According to PBEsol on HSE06 geometries, a Sc-on-La substitution in hexagonal lanthanum oxide (No. 164) (charge -1, spin 1/2, about Cs symmetry, nucleus: O with 4 La at 2.32 to 2.43 Å, 2.34 Å from the atom with the most spin, mean of 2 alike) (remark: the cell is far too small for this state) has an isotropic ¹⁷O hyperfine constant A_iso of 0.05 MHz, an electron–nuclear dipolar coupling constant T for ¹⁷O (A∥ = A_iso + 2T) of -2.77 MHz, a ¹⁷O nuclear quadrupole coupling e²Qq/h of 0.79 MHz and a N↑ − N↓ in the atom's Voronoi cell of 0.059 electrons.
According to PBEsol on HSE06 geometries, Nb on Hf's site next to interstitial N in monoclinic HfO2 (P21/c) (charge -1, spin 1/2, about C1 symmetry, nucleus: Hf with 7 O at 2.03 to 2.86 Å and 1 N at 2.18 Å, 3.53 Å from the atom with the most spin) (remark: this charge is never the stable one) has a N↑ − N↓ in the atom's Voronoi cell of 0.014 electrons.